Compound & Space group & Case & Theory & Substitution energy E$_{sub}$ [eV] \\
\hline
CsScS$_{2}$ & R3m, rhombohedral & antimony substituting for sulfur (site 2 of 2), site fraction 1/14 & MACE-MPA-0 (machine-learned potential) & 3.30 \\
MgRh$_{2}$PtB & P4/mmm, tetragonal & gallium substituting for boron, site fraction 1/8 & DFT (PBEsol) & 1.80 \\
ZrTiO4 & P2/c & Y substituting for Zr, 1 in 4 & DFT (r2SCAN) & 2.29 \\
Nb$_{4}$RhPt$_{3}$ & P4/mmm, tetragonal & zirconium substituting for niobium (next to 4 Nb and 8 Pt), site fraction 1/16 & PET-OMat-S (machine-learned potential) & -0.40 \\